DFT results

## Cp adsorbed on Ni/Si-terminated NiSi(111) precovered with 13.0 Si per nm², 1.16 nm² cell
rev-vdW-DF2 results
shortest bond from adsorbate C to surface Si: 1.93 Å
longest C-C bond length within the adsorbate: 1.56 Å

## CH2NCH adsorbed on Mo/Si-terminated tetragonal MoSi2(110)
rev-vdW-DF2 results
shortest bond from adsorbate C to surface Si: 1.86 Å
shortest bond from adsorbate C to surface Mo: 2.25 Å
shortest bond from adsorbate N to surface Si: 1.79 Å
shortest bond from adsorbate N to surface Mo: 2.33 Å
longest C-H bond length within the adsorbate: 1.10 Å
longest C-N bond length within the adsorbate: 1.48 Å